Calculations on hole carriers in monoclinic ordered Ba0.5Sr0.5O2 (space group C2/m, no. 12) with r2SCAN+SOC yield a Seebeck coefficient α for a doping density of 1e+18/cm³ at room temperature of 715 μV/K, a Seebeck coefficient α for a doping density of 1e+19/cm³ at room temperature of 516 μV/K, a Seebeck coefficient α for a doping density of 1e+20/cm³ at room temperature of 319 μV/K and a Seebeck coefficient α for a doping density of 1e+21/cm³ at room temperature of 134 μV/K.